Calculated properties

Within r2SCAN+rVV10//rev-vdW-DF2, the surface reaction NH3(ads) + Br(ads) → NH2(ads) + HBr(ads) on Mo(111) (remark: the same calculation in rev-vdW-DF2 missed its lab check) is found to have an activation energy Ea (reference: reactants adsorbed separately) of 2.16 eV.
the reaction Ru(PhEt)(chd)* + O* → Ru(cyclo[C(CHCH3)CHCHCHCHCH])(chd)* + OH* on Ru(10-11) (PhEt: ethylbenzene, chd: 1,3-cyclohexadiene) was studied in rev-vdW-DF2 (remark: this method missed its lab check), where its activation energy Ea (reference: reactants adsorbed separately) equals 1.62 eV.
the surface reaction CH2C(ads) + O(ads) → CHC(ads) + OH(ads) on Rh(211) was studied in RPBE//rev-vdW-DF2, where its activation energy Ea (reference: reactants adsorbed separately) equals 1.26 eV.